{"formula": "orthorhombic NbICl3", "sg": "No. 71", "xc": "r²SCAN+rVV10", "density ρ [g cm⁻³]": 3.82, "E_compound − E_competing phases [meV/atom]": 14, "E_coh per atom [eV per atom]": 3.76}